## ScSi3 [Imma, orthorhombic]
r2SCAN meta-GGA results
formation energy: -0.22 eV atom⁻¹

## Ru2SrS5 [C2/m, monoclinic]
r2SCAN meta-GGA results
average volume per atom: 20.7 A^3/atom

## TiZrBa2O6 [Fm-3m, cubic]
AFQMC on cohesion (against r2SCAN) results
AFQMC correction to E_coh: 0.00 eV atom⁻¹

## CdAg2I4 [I-42m, tetragonal]
AFQMC on cohesion (against r2SCAN+rVV10) results
AFQMC correction to E_coh: -0.06 eV atom⁻¹